{"compound": "AgCu2PSe4", "space_group": "I-42m", "system": "(100) surface, 5.7 Å film", "method": "N12-SX", "ionization potential [eV]": 5.73}
{"compound": "CdHgMg2Se4", "space_group": "Cm", "system": "(010) slab, film thickness 10.7 Å", "method": "DFT (r2SCAN)", "ionization potential [eV]": 6.12}
{"compound": "InNbO3", "space_group": "R-3", "system": "freestanding sheet, 4-layer", "method": "r²SCAN+rVV10", "ionization potential [eV]": 4.24}
{"compound": "KTe (dipotassium ditelluride)", "space_group": "P6_3/mmc", "system": "(11-20) slab, film thickness 8.3 Å", "method": "N12", "ionization potential [eV]": 3.49}
{"compound": "NaRbSe", "space_group": "P4/nmm", "system": "(100) slab, film thickness 4.8 Å", "method": "HSEsol", "ionization potential [eV]": 3.23}
{"compound": "ZnP2 (zinc diphosphide)", "space_group": "Pna2_1", "system": "(100) slab, film thickness 4.6 Å", "method": "PBEsol+D3(BJ)", "ionization potential [eV]": 5.06}
{"compound": "Cd2Pb2S3Te", "space_group": "Cm", "system": "(010) slab, film thickness 8.2 Å", "method": "HSEsol+SOC", "ionization potential [eV]": 5.40}
{"compound": "CsLuTe2", "space_group": "P6_3/mmc", "system": "(11-20) slab, film thickness 11.0 Å", "method": "DFT (PBEsol)", "ionization potential [eV]": 4.03}
{"compound": "AsCoO6Sr", "space_group": "P312", "system": "(11-20) slab, film thickness 4.9 Å", "method": "hybrid DFT (HSE06)", "ionization potential [eV]": 8.36}
{"compound": "MgI2", "space_group": "R-3m", "system": "sheet, 1 layer", "method": "MS1", "ionization potential [eV]": 6.67}
{"compound": "S3TeW2", "system": "freestanding sheet", "method": "WC", "remark": "doubtful", "ionization potential [eV]": 5.86}
{"compound": "GePb4Te5", "space_group": "I4", "system": "(110) slab, film thickness 14.2 Å", "method": "HISS", "ionization potential [eV]": 4.96}
{"compound": "BiKSeTe", "space_group": "R3m", "system": "(11-20) slab, film thickness 8.7 Å", "method": "DFT (r2SCAN)", "ionization potential [eV]": 4.66}
{"compound": "AuBr6Cs2Mn", "space_group": "I4/mmm", "system": "(100) slab, film thickness 7.7 Å", "method": "DFT (PBEsol)", "ionization potential [eV]": 6.25}
{"compound": "As2Ga3In2N3", "space_group": "Cm", "system": "(010) slab, film thickness 7.2 Å", "method": "DFT-LDA", "ionization potential [eV]": 5.29}
{"compound": "CdZrF6 (cadmium hexafluorozirconate)", "space_group": "Fm-3m", "system": "(001) slab, film thickness 4.2 Å", "method": "r²SCAN+rVV10", "ionization potential [eV]": 9.53}